DFT results

According to r2SCAN+rVV10, KPbBi (Imm2) has a theoretical band gap of 0.00 eV.